Simulation summary

clean Si(111) 2×2 surface with Si adatoms, reaction Si2H6(g) → Si2H5* + H* (dissociative adsorption; Si2H5 goes to the Si rest atom and H to the Si adatom) at an adatom and the nearest rest atom (bare Si and bare Si), 1.54 nm² cell by transition-state theory on r²SCAN+rVV10 (remark: this method missed its lab check on barriers; a lower path may exist) -> log10 of the reaction rate per free site in s⁻¹ from the gas at 1 Torr and 400 °C -0.2, log10 of the reaction rate per free site in s⁻¹ from the gas at 1 Torr and 600 °C 0.4, log10 of the reaction rate per free site in s⁻¹ from the gas at 1 Torr and 800 °C 0.8, log10 of the reaction rate per free site in s⁻¹ from the gas at 1 Torr and 1000 °C 1.1, log10 of the surface reaction rate constant in s⁻¹, starting from the adsorbed state, at 400 °C 7.7, log10 of the surface reaction rate constant in s⁻¹, starting from the adsorbed state, at 600 °C 8.7
(101)-oriented α-cristobalite SiO2 with 4.9 single surface silanol groups per square nanometer, etch step (*O)3Si(NH2) + HF(g) → (*O)2SiF(NH2) + *OH (HF breaking the Si-O back bond), 1.63 nm² cell by transition-state theory on r²SCAN+rVV10 (remark: this method missed its lab check on barriers; a higher saddle may lie on the way) -> log10 of the reaction rate per free site in s⁻¹ from the gas phase at 1 Torr and 250 °C -3.8, log10 of the reaction rate per free site in s⁻¹ from the gas phase at 1 Torr and 600 °C -1.4, log10 k (k in s⁻¹, reaction from the adsorbed state, 25 °C) -12.0, log10 k (k in s⁻¹, reaction from the adsorbed state, 250 °C) -1.4, log10 k (k in s⁻¹, reaction from the adsorbed state, 600 °C) 4.2